Formula & Symmetry & Method & Remark & Result \\
\hline
LaI$_5$ & #18 & r2SCAN+rVV10 & - & separation ΔE between the top valence band and the next lower band at the hole band edge 0.22 eV; minimum energy separation to the next conduction band for states near the CBM 0.91 eV; minimum splitting between the top two valence bands near the VBM 0.08 eV; magnitude of the exchange splitting of the conduction band edge 0.00 eV; abs(E$_v$↑ − E$_v$↓) 0.00 eV; average in-plane m$_e$* 0.78 m0 \\
Mg$_2$SbI & #166 & r2SCAN+rVV10 & - & separation ΔE between the top valence band and the next lower band at the hole band edge 0.00 eV; limited density-of-states mass m$_{de}$ for electrons 1.81 m0 \\
ZrBrCl$_4$ & #2 & r2SCAN & - & separation ΔE between the top valence band and the next lower band at the hole band edge 0.05 eV; minimum energy separation to the next conduction band for states near the CBM 0.32 eV; minimum splitting between the top two valence bands near the VBM 0.00 eV; limited DOS mass of electrons calculated with r2SCAN 1.69 m0 \\
Zr$_2$Cd$_5$S$_4$Cl$_{10}$ & #164 & a calculation of effective masses (r2SCAN on HSE06+D3's structure, without spin-orbit coupling) & - & separation ΔE between the top valence band and the next lower band at the hole band edge 0.56 eV; minimum energy separation to the next conduction band for states near the CBM 0.03 eV; minimum splitting between the top two valence bands near the VBM 0.09 eV; magnitude of the exchange splitting of the conduction band edge 0.00 eV; abs(E$_v$↑ − E$_v$↓) 0.00 eV \\
In$_3$AsSe$_2$I$_2$ & #44 & r2SCAN+rVV10 & - & separation ΔE between the top valence band and the next lower band at the hole band edge 0.46 eV; minimum energy separation to the next conduction band for states near the CBM 1.26 eV; minimum splitting between the top two valence bands near the VBM 0.31 eV \\
V$_2$Tl$_2$K$_2$O$_7$ & #164 & r2SCAN & - & separation ΔE between the top valence band and the next lower band at the hole band edge 0.89 eV; minimum energy separation to the next conduction band for states near the CBM 0.00 eV; minimum splitting between the top two valence bands near the VBM 0.79 eV; magnitude of the exchange splitting of the conduction band edge 0.00 eV; abs(E$_v$↑ − E$_v$↓) 0.00 eV \\
InTlO$_2$ & #166 & r2SCAN & - & separation ΔE between the top valence band and the next lower band at the hole band edge 1.02 eV; minimum energy separation to the next conduction band for states near the CBM 4.91 eV; minimum splitting between the top two valence bands near the VBM 0.89 eV; magnitude of the exchange splitting of the conduction band edge 0.00 eV; abs(E$_v$↑ − E$_v$↓) 0.00 eV \\
Bi2WO6 & Pca21 & r2SCAN & - & separation ΔE between the top valence band and the next lower band at the hole band edge 0.16 eV; minimum energy separation to the next conduction band for states near the CBM 0.01 eV; minimum splitting between the top two valence bands near the VBM 0.00 eV; magnitude of the exchange splitting of the conduction band edge 0.00 eV; abs(E$_v$↑ − E$_v$↓) 0.00 eV \\
Ga$_4$Mg$_3$Se$_6$S$_3$ & #164 & r2SCAN+rVV10 & - & separation ΔE between the top valence band and the next lower band at the hole band edge 0.00 eV; minimum energy separation to the next conduction band for states near the CBM 0.14 eV; minimum splitting between the top two valence bands near the VBM 0.00 eV; average in-plane m$_e$* 0.14 m0 \\
AlGeSe & #166 & r2SCAN & - & separation ΔE between the top valence band and the next lower band at the hole band edge 0.00 eV; minimum energy separation to the next conduction band for states near the CBM 0.18 eV; minimum splitting between the top two valence bands near the VBM 0.00 eV; r2SCAN mean in-plane electron effective mass m$_e$* 0.48 m0 \\
CsSb$_2$Br$_7$ & #139 & r2SCAN+rVV10 & - & separation ΔE between the top valence band and the next lower band at the hole band edge 0.31 eV; minimum energy separation to the next conduction band for states near the CBM 0.00 eV; minimum splitting between the top two valence bands near the VBM 0.27 eV; larger of the average electron and hole effective masses 0.21 m0 \\
CuMg2I5 & Cmcm & r2SCAN+rVV10 & - & separation ΔE between the top valence band and the next lower band at the hole band edge 0.02 eV; minimum energy separation to the next conduction band for states near the CBM 0.15 eV; minimum splitting between the top two valence bands near the VBM 0.00 eV; lightest in-plane hole effective mass 0.55 m0; maximum-to-minimum intralayer m$_h$* ratio 52.8 \\
InNbO3 & R3m & r2SCAN & or more & separation ΔE between the top valence band and the next lower band at the hole band edge 3.00 eV; minimum splitting between the top two valence bands near the VBM 3.00 eV \\
FeKSe$_2$ & #119 & r2SCAN & - & separation ΔE between the top valence band and the next lower band at the hole band edge 0.83 eV \\
HfBa$_2$S$_4$ & #139 & r2SCAN+rVV10 & - & separation ΔE between the top valence band and the next lower band at the hole band edge 0.16 eV; minimum energy separation to the next conduction band for states near the CBM 0.93 eV; minimum vertical separation between the two highest valence bands near the VBM 0.08 eV \\
Bi$_2$CaO$_4$ & #139 & r2SCAN & - & separation ΔE between the top valence band and the next lower band at the hole band edge 0.27 eV; minimum energy separation to the next conduction band for states near the CBM 3.05 eV; minimum splitting between the top two valence bands near the VBM 0.22 eV \\
silver tetrachloroaurate & #82 & r2SCAN & - & separation ΔE between the top valence band and the next lower band at the hole band edge 0.00 eV; minimum energy separation to the next conduction band for states near the CBM 3.89 eV; minimum splitting between the top two valence bands near the VBM 0.00 eV; max(m$_{DOS}$,e, m$_{DOS}$,h) from r2SCAN 7.22 m0 \\
GaSr$_2$N$_2$I & #166 & r2SCAN+rVV10 & - & separation ΔE between the top valence band and the next lower band at the hole band edge 0.52 eV; minimum energy separation to the next conduction band for states near the CBM 2.50 eV; minimum splitting between the top two valence bands near the VBM 0.35 eV; magnitude of the exchange splitting of the conduction band edge 0.00 eV; abs(E$_v$↑ − E$_v$↓) 0.00 eV \\
PdSr$_2$O$_3$ & #71 & r2SCAN & - & separation ΔE between the top valence band and the next lower band at the hole band edge 0.38 eV; minimum energy separation to the next conduction band for states near the CBM 2.88 eV; minimum splitting between the top two valence bands near the VBM 0.05 eV; larger of the average electron and hole effective masses 1.76 m0 \\
AuRbBr$_3$ & #12 & r2SCAN+rVV10 & - & separation ΔE between the top valence band and the next lower band at the hole band edge 0.81 eV; minimum energy separation to the next conduction band for states near the CBM 3.06 eV; minimum splitting between the top two valence bands near the VBM 0.69 eV \\
MnLiN & #129 & r2SCAN & - & separation ΔE between the top valence band and the next lower band at the hole band edge 0.00 eV; minimum energy separation to the next conduction band for states near the CBM 0.00 eV; minimum splitting between the top two valence bands near the VBM 0.00 eV \\
zirconium dibromide & #160 & r2SCAN & - & separation ΔE between the top valence band and the next lower band at the hole band edge 3.00 eV; minimum energy separation to the next conduction band for states near the CBM 0.72 eV; minimum splitting between the top two valence bands near the VBM 3.00 eV; r2SCAN mean effective mass m* of the heavier carrier type 0.69 m0; e–h directional contrast at the r²SCAN level 10.6 \\
CsLaNb2O7 & P4/mmm & a calculation of effective masses (r2SCAN on HSE06's structure, without spin-orbit coupling) & - & separation ΔE between the top valence band and the next lower band at the hole band edge 0.00 eV; minimum energy separation to the next conduction band for states near the CBM 0.04 eV; minimum splitting between the top two valence bands near the VBM 0.00 eV \\
Zn$_2$Mg$_3$O$_5$ & #139 & r2SCAN & - & separation ΔE between the top valence band and the next lower band at the hole band edge 0.00 eV; minimum energy separation to the next conduction band for states near the CBM 2.02 eV; minimum splitting between the top two valence bands near the VBM 0.00 eV \\
MgCd(OH)4 & P-3m1 & r2SCAN+rVV10 & - & separation ΔE between the top valence band and the next lower band at the hole band edge 0.00 eV; minimum energy separation to the next conduction band for states near the CBM 2.21 eV; minimum splitting between the top two valence bands near the VBM 0.00 eV; mean valence-band hole mass parallel to the layers 2.20 m0 \\
Rb4ZnSbCl3 & P63/mmc & a calculation of effective masses (r2SCAN on HSE06's structure, without spin-orbit coupling) & - & separation ΔE between the top valence band and the next lower band at the hole band edge 0.00 eV; minimum energy separation to the next conduction band for states near the CBM 0.00 eV; minimum splitting between the top two valence bands near the VBM 0.00 eV; magnitude of the exchange splitting of the conduction band edge 0.00 eV; abs(E$_v$↑ − E$_v$↓) 0.00 eV; r2SCAN mean effective mass m* of the heavier carrier type 0.43 m0 \\
InSeBr & Pmmn & r2SCAN+rVV10 & - & separation ΔE between the top valence band and the next lower band at the hole band edge 0.75 eV; minimum energy separation to the next conduction band for states near the CBM 0.00 eV; minimum splitting between the top two valence bands near the VBM 0.66 eV; average in-plane m$_e$* 0.48 m0 \\
Sn$_2$CaO$_5$ & #63 & r2SCAN & - & separation ΔE between the top valence band and the next lower band at the hole band edge 0.28 eV; minimum energy separation to the next conduction band for states near the CBM 1.86 eV; minimum splitting between the top two valence bands near the VBM 0.11 eV \\
RhMgSeCl$_3$ & #11 & r2SCAN+rVV10 & - & separation ΔE between the top valence band and the next lower band at the hole band edge 0.68 eV; minimum energy separation to the next conduction band for states near the CBM 0.29 eV; minimum splitting between the top two valence bands near the VBM 0.60 eV; electron mass m$_n$* along the lightest direction parallel to the layers 0.52 m0; ratio of maximum to minimum in-plane electron effective mass 95.3 \\
PbV2O6 & P-31m & r2SCAN & - & separation ΔE between the top valence band and the next lower band at the hole band edge 1.92 eV; minimum energy separation to the next conduction band for states near the CBM 0.48 eV; minimum splitting between the top two valence bands near the VBM 1.81 eV; complexity factor N$_v$*K* for electrons 7.2 \\
MnCsSb & #129 & r2SCAN+rVV10 & - & separation ΔE between the top valence band and the next lower band at the hole band edge 0.00 eV; minimum energy separation to the next conduction band for states near the CBM 0.03 eV; minimum splitting between the top two valence bands near the VBM 0.00 eV \\
TlCrF4 & P4/mmm & r2SCAN & - & separation ΔE between the top valence band and the next lower band at the hole band edge 0.13 eV; minimum energy separation to the next conduction band for states near the CBM 0.90 eV; minimum splitting between the top two valence bands near the VBM 0.00 eV \\